Simulation summary

crystal	space group	theory	volume [Å³ per atom]
Ta8Co2AlGa	P422	PET-OMat-S (machine-learned potential)	16.5
NiPt2Ti3	P21/m, No. 11	PBEsol	14.7